First-principles data

With DFT (r2SCAN), we obtain for L12 Cu₃Al a phonon cutoff energy of 39 meV. Calculations on SrZnSi (space group P6₃/mmc, No. 194) with DFT (r2SCAN) yield a phonon cutoff energy of 40 meV.